DFT results

[rev-vdW-DF2] Ta(HF)(NH)(ads) on nitrogen-terminated ε-TaN(10-11) (remark: some starts fell apart, so it may be short-lived): N-H bond length within the adsorbate = 1.03 Å
[rev-vdW-DF2] CH3C(CH)NH on Si-terminated CoSi2(111): N-H bond length within the adsorbate = 1.02 Å